Calculated properties

Crystal; System; Functional; Remark; Result
β-Si3N4 (0001) with surface densities of 6.0 nm⁻² for NH2 and 6.0 nm⁻² for NH; "Hf atom (in C4H15HfN4; bonded to 3 N, and to 2 N of the surface) of the adsorbed product of the step N-Hf(NMe2)3* + N2H4 → N-Hf(NMe2)2(NHNH2)* + HNMe2 (earlier: Hf(NMe2)4 binds at N-H and loses NMe2 as HNMe2), 0.67 nm⁻² coverage"; r2SCAN+rVV10; the product may have lower forms; "shortest Hf-N bond distance 2.05 angstrom; Hf-N bond length (max) 2.12 angstrom; minimum adsorbate–substrate bond length d(Hf–N) 2.11 angstrom; longest Hf–N bond length to the surface 2.50 angstrom; vertical distance above the highest heavy atom of the adsorbate-free surface 1.5 angstrom"
hydroxylated m-HfO2(-111) slab with 2.3 singly coordinated and 2.3 bridge-bonded OH groups per nm² of surface; Hf atom (bonded to 3 N and 5 C) of intact adsorbed HfCp(NMe2)3, 0.76 nm⁻² coverage; r2SCAN+rVV10; -; "shortest Hf-N bond distance 2.05 angstrom; Hf-N bond length (max) 2.19 angstrom; shortest Hf-C bond distance 2.52 angstrom; Hf-C bond length (max) 2.54 angstrom; vertical distance above the highest heavy atom of the adsorbate-free surface 2.6 angstrom"
α-cristobalite SiO2(101) slab with single (Q3) silanols at a coverage of 4.9 nm⁻²; "Hf atom (in C8H22HfN3; bonded to 3 N, and to 2 O of the surface) of the adsorbed product of the step O-Hf(NEt2)3* + NH3 → O-Hf(NH2)(NEt2)2* + HNEt2 (earlier: Hf(NEt2)4 binds at O-H and loses NEt2 as HNEt2), 0.61 nm⁻² coverage"; r2SCAN+rVV10; the product may have lower forms; "shortest Hf-N bond distance 2.01 angstrom; Hf-N bond length (max) 2.10 angstrom; minimum adsorbate–substrate bond length d(Hf–O) 1.98 angstrom; longest Hf–O bond length to the surface 2.51 angstrom; vertical distance above the highest heavy atom of the adsorbate-free surface 1.4 angstrom"
clean monoclinic ZrO2(-111) surface; Hf atom (bonded to 4 N, and to 2 O of the surface) of intact adsorbed Hf(NMe2)4, 0.75 nm⁻² coverage; r2SCAN+rVV10; -; "shortest Hf-N bond distance 2.05 angstrom; Hf-N bond length (max) 2.28 angstrom; minimum adsorbate–substrate bond length d(Hf–O) 2.18 angstrom; longest Hf–O bond length to the surface 2.33 angstrom; vertical distance above the highest heavy atom of the adsorbate-free surface 1.6 angstrom"